First-principles data

- Pt3Au2Cu4 intermetallic [C2/m], neutral platinum-on-copper antisite (PtCu) (next to 3 Au, 3 Cu and 6 Pt), 36 atoms/cell: r2SCAN meta-GGA D(E) averaged from about 0.4 eV below to about 0.4 eV above E_F 0.464 states/eV per atom
- CaIrGa4 intermetallic [Pmma], mercury substituting for gallium (HgGa) (next to 2 Ca, 8 Ga and 2 Ir), 1 in every 16 substituted: r2SCAN+SOC D(E) averaged from about 0.4 eV below to about 0.4 eV above E_F 0.286 states/eV per atom
- AgPdAu2Sn16 intermetallic [P2]: r2SCAN meta-GGA D(E) averaged from about 0.4 eV below to about 0.4 eV above E_F 0.389 states/eV per atom, energy relative to the composition-weighted average of PdAuSn8 and AgAuSn8 in their P2/c forms 0.758 meV/atom
- Al2VO5 (aluminum vanadium oxide) [Cmcm]: vdW-DF-cx D(E) averaged from about 0.4 eV below to about 0.4 eV above E_F 0.321 states/eV per atom, spin polarization around the Fermi energy 98.91 %, largest single-site spin moment (m_max) 0.951 μ_B
- ZrTi2MoN2 (zirconium titanium molybdenum nitride) [P2/m]: DFT-LDA D(E) averaged from about 0.4 eV below to about 0.4 eV above E_F 0.521 states/eV per atom
- Ti3Ga2N [P4132]: DFT (PBEsol) D(E) averaged from about 0.4 eV below to about 0.4 eV above E_F 0.692 states/eV per atom
- ZrZnInAl intermetallic [Pmmm], lead substituting for indium (PbIn), 1 in every 8 substituted: r2SCAN+rVV10 D(E) averaged from about 0.4 eV below to about 0.4 eV above E_F 0.264 states/eV per atom
- C15 NbCr2 [Fd-3m], tin substituting for niobium (SnNb), 1 in every 8 substituted: HSE06 hybrid DFT D(E) averaged from about 0.4 eV below to about 0.4 eV above E_F 0.551 states/eV per atom
- layered LiMoO2 [R-3m]: r2SCAN meta-GGA D(E) averaged from about 0.4 eV below to about 0.4 eV above E_F 0.250 states/eV per atom
- Sc2GeS [R-3m], arsenic substituting for sulfur (AsS), 1 in every 7 substituted: HSE06 hybrid DFT D(E) averaged from about 0.4 eV below to about 0.4 eV above E_F 0.238 states/eV per atom
- Y2ZnIn intermetallic [Fm-3m]: r2SCAN meta-GGA D(E) averaged from about 0.4 eV below to about 0.4 eV above E_F 0.609 states/eV per atom
- Ag5Sn [R32], Cu substituting for Ag (next to 10 Ag and 2 Sn), 1 in 20: HSE06 hybrid DFT D(E) averaged from about 0.4 eV below to about 0.4 eV above E_F 0.248 states/eV per atom
- ZrTaSeTe3 [P3m1], neutral tellurium-site vacancy (VTe) (site 1 of 3), 24 atoms/cell: rVV10 D(E) averaged from about 0.4 eV below to about 0.4 eV above E_F 0.411 states/eV per atom
- HfZr3C2N2 [Pmm2], Nb substituting for Zr (site 3 of 3), 1 in 12: DFT (PBEsol) D(E) averaged from about 0.4 eV below to about 0.4 eV above E_F 0.265 states/eV per atom
- Ti2RhSi2 [P4/mbm], neutral Si-on-Rh antisite, 30-atom cell: SCAN D(E) averaged from about 0.4 eV below to about 0.4 eV above E_F 0.601 states/eV per atom
- Sr2Pt4NiSi3 (strontium platinum nickel silicide) [P-4m2], neutral silicon-site vacancy (VSi) (5-fold site), 30 atoms/cell: HSE06 hybrid DFT D(E) averaged from about 0.4 eV below to about 0.4 eV above E_F 0.448 states/eV per atom